| crystal | space group | system | functional | remark | result | measured |
|---|---|---|---|---|---|---|
| As2 B1 Ga1 | Fmm2 | neutral arsenic-on-gallium antisite defect (site 2 of 2), 32-atom cell, from the pure elements | PET-OMAD-S (machine-learned potential) | - | energy of formation 1.81 eV | - |
| TiMo3S2Te6 | P3m1 | As substituting for Te (site 1 of 6), 1 in 24 | DFT (r2SCAN) | - | density of states N(E) averaged over approximately EF ± 0.4 eV 0.259 states/eV per atom | - |
| Nb3CN2 | P21 | (110) surface, 8.8 Å film | hybrid DFT (HSE06) | - | electron work function 3.65 eV | - |
| Hf-Zr-Au-In compound Hf3Zr5Au8In4 | Amm2 | - | MACE-MPA-0 (machine-learned potential) | - | formation enthalpy -0.49 eV atom⁻¹ | - |
| HfCuGe2 (hafnium copper germanide) | P4/nmm | (100) facet, 3.8 Å film | vdW-DF3-opt1 | - | electron work function 4.63 eV | - |
| CoNi5 | P2/m | (001) surface, 12.0 Å film | DFT (r2SCAN) | doubtful: it includes the strain energy of another functional's geometry | surface energy per unit area 2.04 J m-2 | - |
| CaNi4Si6 (calcium nickel silicide) | I-42m | (001) facet, 12.6 Å film | r²SCAN+rVV10 | - | electron work function 4.36 eV | - |
| CoGe2 (cobalt germanide) | I4/mcm | - | DFT (r2SCAN) | - | calculated energy band gap 0.00 eV | CoGe2 (phase not stated): band gap 0 eV (metallic, no gap) |
| RhPt2Zn4 | I4/mmm | - | DFT (PBEsol) | - | formation enthalpy -0.43 eV atom⁻¹ | - |
| HfZrV4 | F-43m | Mo substituting for Hf, 1 in 4 | DFT (PBEsol) | - | a-axis lattice constant 7.199 angstrom; mean distance between the dopant and its 16 nearest neighbours 2.980 angstrom; change in average atomic volume -1.503 % | - |
| At1 Cs1 Mn1 O6 | P312 | neutral lithium interstitial, 27-atom cell, from the pure elements | DFT (r2SCAN) | - | energy of formation -1.74 eV | - |
| CsNaSe | P4/nmm | neutral H interstitial, 24-atom cell, from the pure elements | MS0 | doubtful: it includes the strain energy of another functional's geometry | energy of formation 1.70 eV | - |
| U-Ni-Al compound UNi4Al | F-43m | neutral uranium-on-nickel antisite defect, 24-atom cell, from the pure elements | hybrid DFT (HSE06) | doubtful: it includes the strain energy of another functional's geometry | energy of formation 0.87 eV | - |
| Au1 Fe2 Ga4 Pt1 Rh8 | I4/mmm | - | DFT (PBEsol) | - | calculated energy band gap 0.00 eV | - |
| Ti-Ta-W compound TiTa2W4 | C2/m | (001) facet, 21.3 Å film | DFT (PBEsol) | - | surface energy per unit area 3.68 J m-2 | - |
| Sc2InN3 | Cmcm | (001) surface, 9.1 Å film | r²SCAN+D3(BJ)-ATM | - | surface energy per unit area 1.37 J m-2 | - |
| N1 Nb1 O3 Zr1 | P2_1 | neutral oxygen vacancy (next to 1 Nb and 2 Zr), 24-atom cell, from the pure elements | r²SCAN+D3(BJ) | doubtful: it includes the strain energy of another functional's geometry | energy of formation 5.79 eV | - |
| SnTeS4 | Pmn21 | Bi substituting for Te, 1 in 4 | HSE06+D3(BJ) | - | calculated energy gap between occupied and unoccupied states 0.000 eV; largest local spin magnetic moment μ_spin 0.095 μ_B | - |
| Ti2Sn3S6Se4 | C2/m | - | HSE06+D3(BJ) | - | density of states N(E) averaged over approximately EF ± 0.4 eV 0.100 states/eV per atom | - |
| As1 Ba1 Ca1 P1 | P3m1 | - | DFT (PBEsol) | - | cell volume per atom 29.2 Å³/atom | - |
| Sr-Ag-In compound Sr2Ag3In6 | P-62m | - | PET-MAD-S 1.6 (machine-learned potential) | - | cell volume per atom 26.3 Å³/atom | - |
| Mo-Pt compound Mo5Pt4 | I4/mmm | (110) facet, 5.9 Å film | DFT (r2SCAN) | - | density of states N(E) averaged over approximately EF ± 0.2 eV 0.845 states/eV per atom | - |
| C2 Se1 Sn1 Ti4 | P-6m2 | neutral titanium-on-tin antisite defect, 32-atom cell, from the pure elements | DFT-LDA | doubtful: it includes the strain energy of another functional's geometry | energy of formation 1.77 eV | - |
| Hf2VSe6 (hafnium vanadium selenide) | R-3 | - | r²SCAN+D3(BJ) | - | calculated density 6.976 g/cm³; avg. NN distance rNN 2.572 angstrom; a-axis lattice constant 6.309 angstrom; cell parameter along the c axis 18.27 angstrom; average nearest-neighbor distance around Hf (CN = 6) 2.642 angstrom | - |
| CaPtAl3 | Fmm2 | - | DFT (r2SCAN) | - | density of states N(E) averaged over approximately EF ± 0.4 eV 0.412 states/eV per atom; GH 35.82 GPa; Young's modulus (Voigt–Reuss–Hill average) 94.29 GPa; ν_VRH 0.316; longitudinal acoustic velocity (polycrystalline average) 4.992 km s⁻¹; aggregate shear-wave velocity VS 2.588 km s⁻¹ | - |
| ZrF4 (zirconium fluoride) | - | neutral zirconium vacancy in a sheet, 40-atom cell | DFT (r2SCAN) | - | E_vac − E_VBM 9.80 eV | - |
| Hf2GaC | R3m | Ge substituting for Ga, 1 in 7 | hybrid DFT (HSE06) | - | density of states N(E) averaged over approximately EF ± 0.4 eV 0.260 states/eV per atom | - |
| Na4AuCoO5 (sodium gold cobalt oxide) | Cmcm | neutral gold vacancy, 44-atom cell | optB88-vdW | - | total magnetization of the cell 15 μ_B; largest local spin magnetic moment μ_spin 2.775 μ_B | - |
| Pd7Ni5 | C2/m | - | MACE-MPA-0 (machine-learned potential) | - | formation enthalpy 0.04 eV atom⁻¹ | - |
| CdHg4SSe4 | Imm2 | - | DFT (r2SCAN) | - | cell volume per atom 28.7 Å³/atom | - |
| SrCuCo2F8 (strontium copper cobalt fluoride) | Cmmm | (010) facet, 10.8 Å film | PBEsol+U | - | magnetization M 0.58 μB/atom | - |
| In3 N2 P1 | Cc | substitutional arsenic impurity at the phosphorus site, 1 in 6 | SevenNet-l3i5 (machine-learned potential) | - | substitutional energy 0.29 eV | - |